{"compound": "WTi", "space_group": "Cmmm", "system": "-1% (001) biaxial strain", "method": "revPBE", "frequency of the lowest Γ-point optical mode (negative values denote imaginary frequencies) [1/cm]": 149.9}
{"compound": "FeB-type titanium monosilicide", "system": "uniaxial ε_[010] = +3%, ε⊥ = 0", "method": "GGA-PBE", "frequency of the lowest Γ-point optical mode (negative values denote imaginary frequencies) [1/cm]": 165.6}
{"compound": "NbCrS₂O₁₀", "space_group": "P4", "method": "SevenNet-0 (machine-learned potential)", "frequency of the lowest Γ-point optical mode (negative values denote imaginary frequencies) [1/cm]": 81.99}
{"compound": "K₃P (potassium phosphide)", "space_group": "P6₃/mmc", "method": "GGA-PBE", "frequency of the lowest Γ-point optical mode (negative values denote imaginary frequencies) [1/cm]": 57.40}
{"compound": "AlInSbAs", "space_group": "R3m", "method": "PET-MAD-S 1.6 (machine-learned potential)", "frequency of the lowest Γ-point optical mode (negative values denote imaginary frequencies) [1/cm]": 49.92}
{"compound": "ordered Si₀.₅Ge₀.₅", "space_group": "P-3m1", "method": "Tersoff (force field)", "frequency of the lowest Γ-point optical mode (negative values denote imaginary frequencies) [1/cm]": 60.71}
{"compound": "SnSb₂S₂Te₂", "system": "two-dimensional crystal, both in-plane lattice constants changed by -0.5%", "method": "GGA-PBEsol", "frequency of the lowest Γ-point optical mode (negative values denote imaginary frequencies) [1/cm]": 30.66}
{"compound": "SnCO₄", "space_group": "P2", "method": "GGA-PBEsol", "frequency of the lowest Γ-point optical mode (negative values denote imaginary frequencies) [1/cm]": 31.96}
{"compound": "ZnCa₃O₄", "space_group": "P-6m2", "method": "LDA", "frequency of the lowest Γ-point optical mode (negative values denote imaginary frequencies) [1/cm]": 117.2}
{"compound": "GaInCu₂O₄", "space_group": "P-3m1", "system": "-1.2% (0001) biaxial strain", "method": "GGA-PBE", "frequency of the lowest Γ-point optical mode (negative values denote imaginary frequencies) [1/cm]": 45.49}
{"compound": "ordered In₀.₂₅Ga₀.₇₅Se", "space_group": "P3m1", "system": "with the lattice vectors of InGa₃S₄", "method": "PBE+D3(BJ)", "frequency of the lowest Γ-point optical mode (negative values denote imaginary frequencies) [1/cm]": 28.64}
{"compound": "Al₄Ag₃", "space_group": "I4/mmm", "method": "PET-OMAD-S (machine-learned potential)", "frequency of the lowest Γ-point optical mode (negative values denote imaginary frequencies) [1/cm]": 58.51}
{"compound": "ordered Ge₁.₅Si₁.₅N₄", "space_group": "C2", "system": "uniaxial ε_[001] = +2.4%, ε⊥ = 0", "method": "GGA-PBEsol", "frequency of the lowest Γ-point optical mode (negative values denote imaginary frequencies) [1/cm]": 178.5, "one-third of the trace of the high-frequency dielectric tensor": 5.322}
{"compound": "FeMnTa₂", "space_group": "P4/mmm", "method": "GGA-PBE", "frequency of the lowest Γ-point optical mode (negative values denote imaginary frequencies) [1/cm]": 97.99}
{"compound": "BiHgCa", "space_group": "F-43m", "method": "GGA-PBEsol", "frequency of the lowest Γ-point optical mode (negative values denote imaginary frequencies) [1/cm]": 83.52}
{"compound": "FeZnLaO₄", "space_group": "R3m", "method": "PET-OMat-S (machine-learned potential)", "frequency of the lowest Γ-point optical mode (negative values denote imaginary frequencies) [1/cm]": 86.74}
{"compound": "InGaSb2", "space_group": "P3m1", "system": "+2% biaxial strain in the (0001) plane", "method": "GGA-PBE", "frequency of the lowest Γ-point optical mode (negative values denote imaginary frequencies) [1/cm]": 34.19}
{"compound": "1T-titanium diselenide", "space_group": "P-3m1", "method": "LDA", "frequency of the lowest Γ-point optical mode (negative values denote imaginary frequencies) [1/cm]": 144.2}
{"compound": "Ga₄Te₂SeS", "space_group": "P3m1", "method": "PET-MAD-S 1.6+D3(BJ) (machine-learned potential)", "frequency of the lowest Γ-point optical mode (negative values denote imaginary frequencies) [1/cm]": 20.72}
{"compound": "Ba2Ag2PAs", "space_group": "P-6m2", "method": "SevenNet-0 (machine-learned potential)", "frequency of the lowest Γ-point optical mode (negative values denote imaginary frequencies) [1/cm]": 54.44}
{"compound": "ZnCd₂S₂Se", "space_group": "P3m1", "method": "GGA-PBE", "frequency of the lowest Γ-point optical mode (negative values denote imaginary frequencies) [1/cm]": 33.85}
{"compound": "FeSi-type cobalt monosilicide", "system": "shear strain of +3% between the [001] and [110] directions", "method": "GFN1-xTB (tight binding)", "frequency of the lowest Γ-point optical mode (negative values denote imaginary frequencies) [1/cm]": 163.4}
{"compound": "Ni₂PtCoSi₄", "space_group": "Pm", "method": "PET-OMat-S (machine-learned potential)", "frequency of the lowest Γ-point optical mode (negative values denote imaginary frequencies) [1/cm]": 73.06}
{"compound": "InAgK₂F₆", "space_group": "Fm-3m", "method": "PET-OMat-S+D3(BJ) (machine-learned potential)", "frequency of the lowest Γ-point optical mode (negative values denote imaginary frequencies) [1/cm]": -101.0}
{"compound": "Pd₂CaP₂", "space_group": "I4/mmm", "method": "r²SCAN", "frequency of the lowest Γ-point optical mode (negative values denote imaginary frequencies) [1/cm]": 66.62}
{"compound": "hcp ruthenium", "space_group": "P6₃/mmc", "method": "EAM (force field)", "frequency of the lowest Γ-point optical mode (negative values denote imaginary frequencies) [1/cm]": 159.5}
{"compound": "Cd₂RbAsS", "space_group": "I-4m2", "method": "GGA-PBE", "frequency of the lowest Γ-point optical mode (negative values denote imaginary frequencies) [1/cm]": 20.47}
{"compound": "AsGaAlP₃", "space_group": "Imm2", "method": "PET-MAD-S 1.6 (machine-learned potential)", "frequency of the lowest Γ-point optical mode (negative values denote imaginary frequencies) [1/cm]": -53.00}
{"compound": "GaP (gallium phosphide)", "system": "two-dimensional crystal", "method": "r²SCAN", "frequency of the lowest Γ-point optical mode (negative values denote imaginary frequencies) [1/cm]": -79.74}
{"compound": "ordered CoGe₀.₁₂₅Si₀.₈₇₅", "space_group": "R3", "method": "MACE-MPA-0 (machine-learned potential)", "frequency of the lowest Γ-point optical mode (negative values denote imaginary frequencies) [1/cm]": 156.1}
{"compound": "ordered Sc₀.₅In₀.₅N", "space_group": "P4/mmm", "method": "LDA", "frequency of the lowest Γ-point optical mode (negative values denote imaginary frequencies) [1/cm]": 149.8}
{"compound": "AlBaGe", "space_group": "P-6m2", "method": "r²SCAN", "frequency of the lowest Γ-point optical mode (negative values denote imaginary frequencies) [1/cm]": 51.49}